| compound | space group | functional | density [g/cm³] | energy above competing phases [meV/atom] | cohesive energy [eV/atom] | states at Fermi level [per eV per atom] |
|---|---|---|---|---|---|---|
| orthorhombic Ce3Tl5 | Cmcm | r2SCAN | 10.24 | -52 | 3.24 | 0.69 |